Calculated properties

compound & case & method & remark & result \\
\hline
Ru(C2H5)F4 adsorbed on Ru(0001) & - & r²SCAN+rVV10//rev-vdW-DF2 & the same calculation in rev-vdW-DF2 missed its lab check & formation energy (against Ru(s), CH4(g), HF(g) and H2(g)) 0.17 eV \\
NH2 adsorbed on Mo(110) precovered with 10.7 O per nm² & 1.12 nm² cell & r²SCAN+rVV10//rev-vdW-DF2 & the same calculation in rev-vdW-DF2 missed its lab check on clean surfaces; the layer has a lower arrangement that the search missed & formation energy (against NH3(g) and H2(g)) -1.28 eV; change in adsorption energy from the clean surface (positive if weaker) 0.02 eV \\
AlH(hfac)(ads) on Rh(111) & hfac: hexafluoroacetylacetonate & rev-vdW-DF2 & this method missed its lab check & formation energy (against Al(s), H2O(g), CH4(g), HF(g) and H2(g)) 5.49 eV \\
interstitial H in amorphous InGaZnO4 & mean over 11 sites with 1 In + 2 Zn around the hydroxyl's O, Fermi level at the conduction band minimum, against ½H2 & hybrid DFT (HSE06) & a learned potential made the glass; not checked against measurements & formation energy (charge +1) -0.62 eV \\